α-cristobalite SiO2(101) slab bearing 4.9 single silanols (≡Si-OH) per square nanometer of surface, band of the O-H stretch of OH bonded to Ge (one mode per cell) at the reacting site before the step Ge-O-H* + HfCl4 → Ge-O-HfCl3* + HCl (earlier: GeCl4 binds at O-H and loses Cl as HCl, then H2O replaces the grafted group's Cl with OH, releasing HCl (three times)), 1.6 nm² cell | r2SCAN+rVV10 (remark: such values missed their lab check in r2SCAN+rVV10) | harmonic wavenumber 3801 cm^-1 | anharmonic vibrational frequency in the Morse approximation 3617 cm^-1 | harmonic vibrational frequency upon H-to-D isotopic substitution 2767 cm^-1